{"compound": "tetragonal Ag5Co", "space_group": "P4/mmm, no. 123", "method": "PBEsol+SOC", "net spin moment [μ_B/atom]": 0.0}
{"compound": "tetragonal HfMnAu4", "space_group": "P4/mmm, no. 123", "system": "at 16 GPa", "method": "DFT-PBEsol", "net spin moment [μ_B/atom]": 0.6}
{"compound": "cubic FeRh2In", "space_group": "Fm-3m, no. 225", "method": "PBEsol+SOC", "net spin moment [μ_B/atom]": 1.1}
{"compound": "TiCrNiAl", "space_group": "F-43m", "system": "-1.2% uniaxial strain along [001]", "method": "LAK", "net spin moment [μ_B/atom]": 1.3}